Calculated properties

## NaRuBi2O6 in P21/c, (001) surface, 8.0 Å film
r2SCAN results
remark: not the ground state
net magnetization: 0.30 Bohr magnetons per atom

## NbW3Rh4Ni8 in I4/mmm
MACE-MPA-0 (machine-learned potential) results
volume: 13.0 Å^3/atom

## Ti12ZnGa3 in P4/mmm, In substituting for Ga (site 2 of 2), 1 in 6
HSE06 results
ΔE_sub: 0.88 eV

## Zr2AuAg in P4mm, (110) surface, 7.4 Å film
BEEF-vdW results
workfunction: 4.25 eV